Computed values

Within DFT-HSE06, Na_Al in α-Al2O3 (charge +1, spin 3/2, about C3 symmetry, nucleus: O with 4 Al at 1.87 to 2.03 Å, 2.17 Å from the atom with the most spin, mean of 3 alike) (remark: the ground state is unsure) is found to have a principal ¹⁷O hyperfine value (smallest in size) of -0.68 MHz, a principal ¹⁷O hyperfine value (middle in size) of -0.76 MHz, a principal ¹⁷O hyperfine value (largest in size) of -51.6 MHz and a core-polarization part of the isotropic ¹⁷O hyperfine coupling of 14.1 MHz.